First-principles data

GGA-PBEsol gives MgInAsSe (space group R3m, #160) a mean atomic volume of 27.5 Å³ per atom.